amorphous InGaZnO4, O atom (neighbours Ga at 1.98 Å (which has 4 O), In at 2.13 Å (5 O), Zn at 2.16 Å (5 O), In at 2.20 Å (5 O); 2.27 Å from the defect) at an O vacancy (charge +2; the missing O was bonded to 1 In, 2 Ga and 1 Zn; nearest metals Ga at 2.3 Å, In at 2.4 Å, Ga at 2.5 Å, Ga at 2.8 Å and Zn at 2.9 Å) by r2SCAN (remark: not checked against measurements; a learned potential made the glass; without the cell's charged background, about 0.2 eV higher per unit of positive charge; with the core hole its sign may differ) => initial-state ΔBE(O 1s) vs. the O mean in the defect-free film 0.51 eV, initial-state chemical shift of the O 1s XPS binding energy from the same atom's defect-free value 1.14 eV